{"formula": "RbV12S4", "sg": "Cmmm", "xc": "r2SCAN meta-GGA", "density [g/cm³]": 4.96, "cohesive energy [eV/atom]": 4.62, "states at Fermi level [per eV per atom]": 0.846}
{"formula": "Hf3Zn2C2", "sg": "R-3m", "xc": "r2SCAN meta-GGA", "density [g/cm³]": 10.83, "energy above competing phases [meV/atom]": 62, "cohesive energy [eV/atom]": 6.00, "states at Fermi level [per eV per atom]": 0.40}
{"formula": "SrCaTeSe", "sg": "P6₃mc", "xc": "r2SCAN+rVV10", "density [g/cm³]": 4.44, "energy above competing phases [meV/atom]": 62, "cohesive energy [eV/atom]": 4.47}
{"formula": "K₂BaSiTe₄", "sg": "P4̄2₁c", "xc": "r2SCAN meta-GGA", "density [g/cm³]": 4.21, "energy above competing phases [meV/atom]": 23, "cohesive energy [eV/atom]": 3.30}